Compound, Functional, Remark, "Binding energy of the complex (neutral pair from neutral constituents, isolated defects minus complex) [eV]"
W-site Ni paired with a neighbouring S vacancy in free-standing ML 2H-WS2, r2SCAN+rVV10, not checked against measurements, 1.79
two O-for-Se substitutions on adjacent sites of one Se plane in free-standing 2H-phase monolayer MoSe2, HSE, not checked against measurements, -0.07
Zn on B's site beside an adatom of H in free-standing monolayer h-BN, rev-vdW-DF2, depends on the cell's size; not checked against measurements, 3.99